DFT results

At the GGA-PBEsol level, MgTe (magnesium telluride) in Cmc2_1 shows a hole mass (harmonic mean over directions) of 0.443 m_e, a shear modulus (Hill average) of 11.14 GPa, a Young's modulus (Hill average) of 30.33 GPa, a Poisson's ratio (Hill average) of 0.361, a longitudinal speed of sound in a polycrystal of 3.687 km/s and a transverse speed of sound in a polycrystal of 1.718 km/s.
According to GGA-PBEsol, InGa4P4Sb in Imm2 has a bulk modulus of 71 GPa.
According to SevenNet-l3i5 (machine-learned potential), the Zr(V) defect (site 1 of 2) in V5MoSi2 in P-4m2 (substitution level 1/20) has a substitution energy of 0.33 eV.
According to HSE06, VNbO4 in C2/c has a calculated band gap of 2.09 eV.